Simulation summary

DFT-r2SCAN run on Mg-doped Σ13 (320)[001] symmetric tilt grain boundary in fcc Cu, replacing the most tightly squeezed copper atom, one solute atom for every 0.69 nm² (remark: this method missed its lab check) finished: energy change on moving the solute from a substitutional site in bulk Cu to the segregation site = 0.17 eV